r2SCAN run on Ba2Sr3CaO6 [C2/m] finished: mean interatomic distance between calcium and its 6 nearest neighbouring atoms = 2.495 Å, mean interatomic distance between barium and its 6 nearest neighbouring atoms = 2.683 Å